Simulation summary

Compound & Symmetry & Case & Method & Remark & Result \\
\hline
Pd₃Tl & P6₃/mmc & temperature: 300 & r2SCAN & without scattering by electrons; metallic, and in good metals electrons carry most of the heat; the lattice part leaves out scattering by electrons, so may be too high & largest eigenvalue of κ_lat (r2SCAN, phonon BTE, T = 300 K) 2.66 W/mK; average lattice thermal conductivity κ_L at room temperature without isotope scattering (Boltzmann transport equation, r2SCAN) 2.25 W/mK; lattice contribution to the thermal conductivity along a at room temperature (Boltzmann transport, r2SCAN functional) 2.03 W/mK; BTE-calculated b-direction phonon thermal conductivity κ_ph at room temperature in r2SCAN 2.03 W/mK; κ_ph ∥ c (300 K, BTE, r2SCAN) 2.66 W/mK \\
Rb₂Na₂InTi₄SbTe₈ & Cm & - & r2SCAN & - & volume 30.7 Å^3/atom \\